Computed values

PBEsol on HSE06 geometries gives Ir on Si's site in α-quartz SiO2 in P3221 (charge -2, spin 1/2, about C1 symmetry, nucleus: O with 1 Si at 1.58 Å and 1 Ir at 2.03 Å, 2.03 Å from the atom with the most spin) an isotropic ¹⁷O hyperfine coupling a of -0.85 MHz, an axial ¹⁷O hyperfine coupling b (A∥ = a + 2b) of -5.52 MHz and a net spin on the atom (in its Voronoi cell) of 0.040 electrons.

DD-r2SCAN predicts that the O vacancy in cubic O3Sc2 in Ia-3, no. 206 (overall spin moment 0 μB when the defect charge is 0, 1 μB when it is -1) (remark: such barriers missed their lab check, and real ones can be far lower) has a classical capture barrier from the configuration-coordinate curves (electron capture at charge 0) of 0.00 eV and a Marcus capture barrier (electron capture at charge 0) of 0.00 eV.

rev-vdW-DF2 predicts that adsorbed SiF4 on Si-terminated Mo5Si3(110) (remark: this method missed its lab check) has an adsorption energy (negative if bound) of -0.22 eV and a formation energy (against HF(g), SiH4(g) and H2(g)) of -5.38 eV.

HSE06 on r2SCAN geometries gives an O atom (bonded to 2 In and 2 Zn at 2.05 to 2.16 Å) in amorphous 1:1:4 indium-gallium-zinc oxide (defect-free, melt-quenched sample 5) (remark: such values missed their lab check; a learned potential made the glass) a quadrupole coupling C_Q of ¹⁷O of 2.92 MHz.